Mg3ZnHgSTe4 (space group Cm) / HSE (remark: doubtful: the cell and its end members may not have kept one structure) / energy of mixing from Mg3Zn2STe4 and Mg3Hg2STe4 in the R3m structure: -2.541 meV/atom